First-principles data

Q: What does QSGW give for rhombohedral CoCl3 (space group R-3, #148)?
A: The calculated band gap is 4.78 eV.

Task: estimate the GW (G₀W₀@PBEsol) result for tetragonal BeCo2Si (space group P4/mmm, #123).
Answer: calculated band gap 0.00 eV